Computed values

r2SCAN+rVV10 gives a free-standing (100) film of 6 cation layers cut from antipolar orthorhombic (Pbca) ZrO2 (indexed on a 10.1 × 5.3 × 5.1 Å cell, with 4 H2O taken up on each face per 27 Å² cell) (remark: not checked against measurements) a surface stress along the 5.08 Å cell edge (tensile positive) of -2.43 N/m, a surface stress perpendicular to the 5.08 Å cell edge (tensile positive) of -2.10 N/m and a shear surface stress abs(f12) (axis 1 along the 5.08 Å lattice vector) of 0.00 N/m.